DFT results

| Compound | Symmetry | System | Method | Remark | Result |
|---|---|---|---|---|---|
| diamond-cubic Ge | Fd-3m | Al on Ge's site next to C on Ge's site, at the measured lattice, charge -1, C3v symmetry, local vibrational mode: the 2nd highest of 4, 2-fold degenerate | DFT-r2SCAN | - | harmonic vibrational frequency shift on substituting ¹³C for the defect's ¹²C -18.6 cm^-1 |
| c-diindium trioxide | - | Al_In–N_O center, charge +2, C1 symmetry, local vibrational mode: the 3rd highest of 3 found about its light atoms, in a phonon gap | DFT-r2SCAN | its lab check passed, but had no case like this | harmonic wavenumber shift Δν for ¹⁵N-for-¹⁴N substitution at the defect's nitrogen atom -0.9 cm^-1 |
| alpha-gallium mononitride | - | B_Ga–Ca_Ga center, charge 0, Cs symmetry, local vibrational mode: the 9th highest of 9, in a phonon gap | DFT-r2SCAN | its lab check passed, but had no case like this | isotopic shift Δν in the harmonic approximation (¹⁰B relative to ¹¹B at the B atom of the defect) 3.8 cm^-1 |
| wurtzite aluminium nitride | P6₃mc | Nᵢ–Nᵢ center, charge +1, C1 symmetry, local vibrational mode: the highest of 3, shared by the defect's N and N | DFT-r2SCAN | - | ¹⁴N → ¹⁵N isotope shift of the harmonic frequency with both defect N atoms substituted -37.9 cm^-1 |
| zinc-blende InP | F-43m | O on P's site next to interstitial H, charge +2, Cs symmetry, local vibrational mode: the 3rd highest of 5, a bend or wag of H across its bond to O | DFT-r2SCAN | the structure may be metastable in r2SCAN | deuterium isotopic shift Δν in the harmonic approximation (D substituted for the defect H) -166.5 cm^-1; harmonic isotopic frequency ratio ω_H/ωD (D substituted for the H atom of the defect) 1.370; harmonic ¹⁶O → ¹⁸O isotope shift for the defect O atom -1.6 cm^-1 |
| HfZrO4 | Pc | N on O's site next to Y on Hf's site, polar orthorhombic phase, Hf and Zr in alternate (001) planes, charge +2, at a 3-fold site of O, C1 symmetry, local vibrational mode: the only one | DFT-r2SCAN | its lab check passed, but had no case like this | harmonic wavenumber shift Δν for ¹⁵N-for-¹⁴N substitution at the defect's nitrogen atom -20.3 cm^-1 |
| 3C-carborundum | F-43m | C_Si–Hᵢ center, 3C polytype, charge +1, C3v symmetry, local vibrational mode: the highest of 4, mainly a stretch of C-H | DFT-r2SCAN | - | deuterium isotopic shift Δν in the harmonic approximation (D substituted for the defect H) -796.7 cm^-1; harmonic isotopic frequency ratio ω_H/ωD (D substituted for the H atom of the defect) 1.367; Δν_harm (¹²C→¹³C, one C at 1.09 Å from defect H) -7.4 cm^-1 |
| zinc-blende GaAs | F-43m | vacancy of As next to interstitial H, charge +2, C3v symmetry, local vibrational mode: the 2nd highest of 2, a bend or wag of H across its bond to Ga, 2-fold degenerate | DFT-r2SCAN | - | deuterium isotopic shift Δν in the harmonic approximation (D substituted for the defect H) -146.9 cm^-1; harmonic isotopic frequency ratio ω_H/ωD (D substituted for the H atom of the defect) 1.391 |
| o-hafnium(IV) oxide | Pca2₁ | C_O–Sr_Hf center, charge +1, at a 3-fold site of O, C1 symmetry, local vibrational mode: the highest of 2 | DFT-r2SCAN | its lab check passed, but had no case like this | harmonic vibrational frequency shift on substituting ¹³C for the defect's ¹²C -26.2 cm^-1; change in harmonic vibrational frequency on ¹⁸O labelling of one ¹⁶O lying 1.39 Å from the C of the defect -15.9 cm^-1 |
| rutile germanium(IV) oxide | - | N_O–N_O center, charge -1, C1 symmetry, local vibrational mode: the highest of 2 | DFT-r2SCAN | its lab check passed, but had no case like this | ¹⁴N → ¹⁵N isotope shift of the harmonic frequency with both defect N atoms substituted -25.6 cm^-1; ¹⁶O → ¹⁸O isotope shift of the harmonic frequency for a nearby O atom -4.5 cm^-1 |
| molybdenite (moly disulfide) | P6₃/mmc | F_S–N_S center, 2H polytype, at the measured lattice, charge 0, C3v symmetry, local vibrational mode: the 2nd highest of 3, 2-fold degenerate | DFT-r2SCAN | - | harmonic wavenumber shift Δν for ¹⁵N-for-¹⁴N substitution at the defect's nitrogen atom -18.9 cm^-1 |
| cubic yttrium sesquioxide | Ia-3 | F_O–Si_Y center, charge -1, C1 symmetry, local vibrational mode: the 2nd highest of 2, mainly a stretch of O-Si | DFT-r2SCAN | its lab check passed, but had no case like this | harmonic vibrational frequency shift on substituting ³⁰Si for the defect's ²⁸Si -6.2 cm^-1; change in harmonic vibrational frequency on ¹⁸O labelling of one ¹⁶O lying 1.72 Å from the Si of the defect -25.4 cm^-1 |